Simulation summary

- gas-phase reaction [BeCl2]2 → 2 BeCl2: a collision-limit estimate on ωB97M-V//PBE0-D3(BJ) (remark: not checked against measurements) log10 of the upper limit to the high-pressure-limit rate constant (s⁻¹) at 200 °C 5.5, log10 of the upper limit to the high-pressure-limit rate constant (s⁻¹) at 300 °C 7.5, log10 of the upper limit to the high-pressure-limit rate constant (s⁻¹) at 400 °C 8.9
- gas-phase reaction GaCl2(hfac) → GaCl2 + hfac, hfac: hexafluoroacetylacetonato: a collision-limit estimate on CCSD(T)//PBE0-D3(BJ) (remark: not checked against measurements) log10 of the upper limit to the high-pressure-limit rate constant (s⁻¹) at 200 °C -27.0, log10 of the upper limit to the high-pressure-limit rate constant (s⁻¹) at 300 °C -18.6, log10 of the upper limit to the high-pressure-limit rate constant (s⁻¹) at 400 °C -12.7
- gas-phase reaction [Lu(OtBu)3]2 → 2 Lu(OtBu)3: a collision-limit estimate on ωB97M-V//PBE0-D3(BJ) (remark: not checked against measurements) log10 of the upper limit to the high-pressure-limit rate constant (s⁻¹) at 200 °C -13.1, log10 of the upper limit to the high-pressure-limit rate constant (s⁻¹) at 300 °C -6.7, log10 of the upper limit to the high-pressure-limit rate constant (s⁻¹) at 400 °C -2.1
- gas-phase reaction Hf(SiH3)Cl3 → HfCl3 + SiH3: a collision-limit estimate on ωB97M(2)//PBE0-D3(BJ) (remark: not checked against measurements) log10 of the upper limit to the high-pressure-limit rate constant (s⁻¹) at 200 °C -10.2, log10 of the upper limit to the high-pressure-limit rate constant (s⁻¹) at 300 °C -5.3, log10 of the upper limit to the high-pressure-limit rate constant (s⁻¹) at 400 °C -1.9
- the gas-phase reaction [AlBr3]2 → 2 AlBr3: a collision-limit estimate on PBE0-D3(BJ) (remark: not checked against measurements) log10 of the upper limit to the high-pressure-limit rate constant (s⁻¹) at 200 °C 5.0, log10 of the upper limit to the high-pressure-limit rate constant (s⁻¹) at 300 °C 7.5, log10 of the upper limit to the high-pressure-limit rate constant (s⁻¹) at 400 °C 9.2
- the gas-phase reaction BMe3 → BMe2 + Me: a collision-limit estimate on ωB97M(2)//PBE0-D3(BJ) (remark: not checked against measurements) log10 of the upper limit to the high-pressure-limit rate constant (s⁻¹) at 200 °C -29.5, log10 of the upper limit to the high-pressure-limit rate constant (s⁻¹) at 300 °C -21.0, log10 of the upper limit to the high-pressure-limit rate constant (s⁻¹) at 400 °C -15.0
- gas-phase reaction AgEt → Ag + Et: a collision-limit estimate on ωB97M-V//PBE0-D3(BJ) (remark: not checked against measurements) log10 of the upper limit to the high-pressure-limit rate constant (s⁻¹) at 200 °C -1.0, log10 of the upper limit to the high-pressure-limit rate constant (s⁻¹) at 300 °C 2.1, log10 of the upper limit to the high-pressure-limit rate constant (s⁻¹) at 400 °C 4.2
- the gas-phase reaction La(SiH3)Cl2 → LaCl2 + SiH3: a collision-limit estimate on CCSD(T)//PBE0-D3(BJ) (remark: not checked against measurements) log10 of the upper limit to the high-pressure-limit rate constant (s⁻¹) at 200 °C -8.4, log10 of the upper limit to the high-pressure-limit rate constant (s⁻¹) at 300 °C -3.9, log10 of the upper limit to the high-pressure-limit rate constant (s⁻¹) at 400 °C -0.8
- gas-phase reaction Ni(allyl)(hfac) → Ni(allyl) + hfac, hfac: hexafluoroacetylacetonato: a collision-limit estimate on r²SCAN-D4//PBE0-D3(BJ) (remark: not checked against measurements) log10 of the upper limit to the high-pressure-limit rate constant (s⁻¹) at 200 °C -35.4, log10 of the upper limit to the high-pressure-limit rate constant (s⁻¹) at 300 °C -25.5, log10 of the upper limit to the high-pressure-limit rate constant (s⁻¹) at 400 °C -18.5
- gas-phase reaction V(NtBu)(OiPr)3 → V(NtBu)(OiPr)2 + OiPr: a collision-limit estimate on ωB97M-V//PBE0-D3(BJ) (remark: not checked against measurements) log10 of the upper limit to the high-pressure-limit rate constant (s⁻¹) at 200 °C -16.3, log10 of the upper limit to the high-pressure-limit rate constant (s⁻¹) at 300 °C -9.8, log10 of the upper limit to the high-pressure-limit rate constant (s⁻¹) at 400 °C -5.2
- the gas-phase reaction ScCp2(OMe) → ScCp2 + OMe: a collision-limit estimate on ωB97M-V//PBE0-D3(BJ) (remark: not checked against measurements; unsure, as CCSD(T) disagrees) log10 of the upper limit to the high-pressure-limit rate constant (s⁻¹) at 200 °C -28.1, log10 of the upper limit to the high-pressure-limit rate constant (s⁻¹) at 300 °C -19.9, log10 of the upper limit to the high-pressure-limit rate constant (s⁻¹) at 400 °C -14.1
- gas-phase reaction [ZnCl(SMe)]2 → 2 ZnCl(SMe): a collision-limit estimate on PBE0-D3(BJ) (remark: not checked against measurements) log10 of the upper limit to the high-pressure-limit rate constant (s⁻¹) at 200 °C 4.0, log10 of the upper limit to the high-pressure-limit rate constant (s⁻¹) at 300 °C 6.7, log10 of the upper limit to the high-pressure-limit rate constant (s⁻¹) at 400 °C 8.6
- the gas-phase reaction SrMe2 → SrMe + Me: a collision-limit estimate on ωB97M-V//PBE0-D3(BJ) (remark: not checked against measurements) log10 of the upper limit to the high-pressure-limit rate constant (s⁻¹) at 200 °C -6.3, log10 of the upper limit to the high-pressure-limit rate constant (s⁻¹) at 300 °C -2.4, log10 of the upper limit to the high-pressure-limit rate constant (s⁻¹) at 400 °C 0.4
- gas-phase reaction Ru(PhEt)(dmbd) → Ru(PhEt) + dmbd, PhEt: ethylbenzene, dmbd: 2,3-dimethylbutadiene: a collision-limit estimate on ωB97M(2)//PBE0-D3(BJ) (remark: not checked against measurements; far from the other functionals) log10 of the upper limit to the high-pressure-limit rate constant (s⁻¹) at 200 °C -23.9, log10 of the upper limit to the high-pressure-limit rate constant (s⁻¹) at 300 °C -16.1, log10 of the upper limit to the high-pressure-limit rate constant (s⁻¹) at 400 °C -10.6
- the gas-phase reaction Ta(NEt)(NEt2)3 → Ta(NEt)(NEt2)2 + NEt2: a collision-limit estimate on PBE0-D3(BJ) (remark: not checked against measurements) log10 of the upper limit to the high-pressure-limit rate constant (s⁻¹) at 200 °C -19.6, log10 of the upper limit to the high-pressure-limit rate constant (s⁻¹) at 300 °C -12.5, log10 of the upper limit to the high-pressure-limit rate constant (s⁻¹) at 400 °C -7.6
- gas-phase reaction LaCl3(SMe2) → LaCl3 + Me2S: a collision-limit estimate on ωB97M-V//PBE0-D3(BJ) (remark: not checked against measurements) log10 of the upper limit to the high-pressure-limit rate constant (s⁻¹) at 200 °C 7.0, log10 of the upper limit to the high-pressure-limit rate constant (s⁻¹) at 300 °C 8.9, log10 of the upper limit to the high-pressure-limit rate constant (s⁻¹) at 400 °C 10.3
- gas-phase reaction BiMe3 → BiMe2 + Me: a collision-limit estimate on ωB97M(2)//PBE0-D3(BJ) (remark: not checked against measurements) log10 of the upper limit to the high-pressure-limit rate constant (s⁻¹) at 200 °C -5.9, log10 of the upper limit to the high-pressure-limit rate constant (s⁻¹) at 300 °C -1.7, log10 of the upper limit to the high-pressure-limit rate constant (s⁻¹) at 400 °C 1.3
- gas-phase reaction [Hf(OiPr)4]2 → 2 Hf(OiPr)4: a collision-limit estimate on ωB97M-V//PBE0-D3(BJ) (remark: not checked against measurements) log10 of the upper limit to the high-pressure-limit rate constant (s⁻¹) at 200 °C 5.9, log10 of the upper limit to the high-pressure-limit rate constant (s⁻¹) at 300 °C 9.2, log10 of the upper limit to the high-pressure-limit rate constant (s⁻¹) at 400 °C 11.5
- the gas-phase reaction SiHF3 → SiF3 + H: a collision-limit estimate on CCSD(T)//PBE0-D3(BJ) (remark: not checked against measurements) log10 of the upper limit to the high-pressure-limit rate constant (s⁻¹) at 200 °C -29.8, log10 of the upper limit to the high-pressure-limit rate constant (s⁻¹) at 300 °C -21.6, log10 of the upper limit to the high-pressure-limit rate constant (s⁻¹) at 400 °C -15.9
- gas-phase reaction Li(OtBu) → Li + OtBu: a collision-limit estimate on PBE0-D3(BJ) (remark: not checked against measurements) log10 of the upper limit to the high-pressure-limit rate constant (s⁻¹) at 200 °C -22.5, log10 of the upper limit to the high-pressure-limit rate constant (s⁻¹) at 300 °C -15.6, log10 of the upper limit to the high-pressure-limit rate constant (s⁻¹) at 400 °C -10.8
- gas-phase reaction GaCl2I → GaCl2 + I: a collision-limit estimate on CCSD(T)//PBE0-D3(BJ) (remark: not checked against measurements) log10 of the upper limit to the high-pressure-limit rate constant (s⁻¹) at 200 °C -15.0, log10 of the upper limit to the high-pressure-limit rate constant (s⁻¹) at 300 °C -9.5, log10 of the upper limit to the high-pressure-limit rate constant (s⁻¹) at 400 °C -5.7
- the gas-phase reaction CaF2 → CaF + F: a collision-limit estimate on r²SCAN-D4//PBE0-D3(BJ) (remark: not checked against measurements) log10 of the upper limit to the high-pressure-limit rate constant (s⁻¹) at 200 °C -48.7, log10 of the upper limit to the high-pressure-limit rate constant (s⁻¹) at 300 °C -37.4, log10 of the upper limit to the high-pressure-limit rate constant (s⁻¹) at 400 °C -29.4
- gas-phase reaction Ga(OH)2 → Ga(OH) + OH: a collision-limit estimate on r²SCAN-D4//PBE0-D3(BJ) (remark: not checked against measurements) log10 of the upper limit to the high-pressure-limit rate constant (s⁻¹) at 200 °C -7.6, log10 of the upper limit to the high-pressure-limit rate constant (s⁻¹) at 300 °C -3.3, log10 of the upper limit to the high-pressure-limit rate constant (s⁻¹) at 400 °C -0.3
- gas-phase reaction Hf(NEtMe)(OMe)3 → Hf(NEtMe)(OMe)2 + OMe: a collision-limit estimate on PBE0-D3(BJ) (remark: not checked against measurements) log10 of the upper limit to the high-pressure-limit rate constant (s⁻¹) at 200 °C -32.4, log10 of the upper limit to the high-pressure-limit rate constant (s⁻¹) at 300 °C -23.4, log10 of the upper limit to the high-pressure-limit rate constant (s⁻¹) at 400 °C -17.1